Simulation summary

With r2SCAN meta-GGA, we obtain for the (11-20) surface of HgMg3S2Se2 (P3m1) (6.2 Å film) an electron affinity (EA) of 3.66 eV.
Calculations on a free-standing 2D crystal of Ni3Cl5Br (Cm) (layer count 2) with rev-vdW-DF2 (remark: doubtful) yield an electron affinity (EA) of 5.93 eV.
Calculations on HfZrO4(1 0 0) surface (Pmmn) (film thickness 5.4 Å) with r2SCAN meta-GGA yield an electron affinity (EA) of 1.87 eV.
Calculations on Ag2InGaSe4(1 0 0) surface (I-4) (film thickness 9.0 Å) with r2SCAN meta-GGA yield an electron affinity (EA) of 4.93 eV.